First-principles data

According to r2SCAN+SOC, the neutral point defect W_Si (next to 3 Mo, 5 Si, 1 V and 1 W) in Mo1 Si6 V1 W1 (Fmm2) (supercell of 27 atoms) (remark: doubtful: the average over energy may be far from the value at the Fermi level itself, and can even change the other way) has a density of states within about 0.4 eV of the Fermi level of 0.253 states/eV per atom. At the DFT (PBE) level, the neutral point defect v_Cl (next to 2 Br, 4 Cl, 4 Cs and 4 Rb) in ordered Cs0.5Rb0.5Cl0.75Br0.25 (Pmm2) (in-plane biaxial strain of +0.8%, (100)-oriented ({110} in the tetragonal setting), supercell size 32 atoms) shows a net spin moment of the cell of 1 μB and a largest spin moment on one atom of 0.019 μB. According to DFT (PBEsol), Mo2 Ta2 W1 (Fmmm) has a density of states within about 0.2 eV of the Fermi level of 0.543 states/eV per atom. According to DFT (PBE), Ca1 K5 P3 Sr1 (I-4m2) has a volume of 33.2 Å³/atom. According to DFT (PBE), the (010) facet of ordered Hf0.5Zr0.5O2 (Pc) (5.3 Å thick film) has an electron affinity of 3.27 eV. At the DFT (PBEsol) level, the (010) facet of Cd2 S2 Se1 Zn1 (Imm2) (18.2 Å thick film) shows an electron affinity of 4.46 eV. According to DFT (PBEsol), the neutral point defect v_Zr in WC-type zirconium monotelluride (supercell of 36 atoms) has a density of states within about 0.4 eV of the Fermi level of 0.428 states/eV per atom. According to DFT (PBEsol), a neutral Sb vacancy in CoSb3 (Im-3) (32-atom cell) (remark: doubtful: the moment doesn't fit the electron count, so bands are partly filled on this k-mesh) has a net spin moment of the cell of 0.663 μB and a largest spin moment on one atom of 0.245 μB. At the DFT (PBEsol) level, AgCuAl2 (P4mm) shows a lattice constant a of 2.814 Å and a lattice constant c of 7.524 Å. At the DFT (PBE) level, the (110) facet of Ir1 Ru1 (P4/mmm) (9.5 Å thick film) shows a computed band gap of 0.00 eV. At the DFT-LDA level, the neutral point defect P_Ga (next to 1 P and 3 Sb) in As1 Ga3 P1 Sb1 (P3m1) (relative to the pure elements, supercell of 24 atoms) (remark: doubtful: it includes the strain energy of another functional's geometry) shows a formation energy of 1.53 eV. At the DFT (PBE) level, O substituting for N (site 3 of 4) in InGa4AlN6 (Cm) (1 in 18) shows a lattice constant a of 5.668 Å, a lattice constant b of 9.802 Å, a lattice constant c of 5.319 Å, a mean distance from the doped site to its 4 nearest neighbours of 2.056 Å and a change in volume per atom of 0.940 %. According to BLYP, AlB2-type scandium diboride (P6/mmm) has a density of states within about 0.2 eV of the Fermi level of 0.301 states/eV per atom and a mean Fermi velocity of 5.839 10⁵ m/s. According to PET-MAD-S 1.6 (machine-learned potential), ordered SnS0.25Se1.75 (C2) has a formation energy of -0.39 eV/atom. According to r2SCAN meta-GGA, the (110) surface of BaHg (Pm-3m) (11.6 Å film) has a density of states within about 0.2 eV of the Fermi level of 0.843 states/eV per atom. At the revTPSS level, the neutral point defect v_Zn in ordered Mg0.75Zn0.25O (Pm-3m) (relative to the pure elements, supercell of 32 atoms) (remark: doubtful: it includes the strain energy of another functional's geometry) shows a formation energy of 4.03 eV. At the DFT (PBE) level, the neutral point defect N_i in tetraindium tritelluride (R-3m) (supercell of 28 atoms) shows a density of states within about 0.4 eV of the Fermi level of 0.390 states/eV per atom. According to vdW-DF-C09, WVS4 (P-6m2) has a density of states within about 0.4 eV of the Fermi level of 0.330 states/eV per atom, a spin polarisation near the Fermi level of -14.21 % and a largest spin moment on one atom of 0.611 μB. According to DFT (PBEsol), the (0001) surface of InCu3O2 (R-3m) (6.5 Å film) has a surface energy of 0.11 J/m2. According to DFT (PBE), the (010) surface of TiTaSi4 (Amm2) (7.1 Å film) has a density of states within about 0.2 eV of the Fermi level of 0.465 states/eV per atom. At the MS2 level, the (100) facet of lutetium nickel borocarbide (I4/mmm) (5.1 Å thick film) shows a density of states within about 0.2 eV of the Fermi level of 0.509 states/eV per atom. According to DFT (PBEsol), Mn1 Si1 Y1 (P4/nmm) has a density of states within about 0.2 eV of the Fermi level of 0.801 states/eV per atom, a spin polarisation near the Fermi level of -37.54 % and a largest spin moment on one atom of 1.900 μB. According to SCAN, the (11-20) facet of ordered Ga0.2Al0.8P0.8As0.2 (R3m) (7.8 Å thick film) has an ionization potential of 5.86 eV. According to HSE06 hybrid DFT, a two-dimensional crystal of Sb2 Sn1 Te4 (R-3m) (thickness 1 layer) has an ionization potential of 5.02 eV.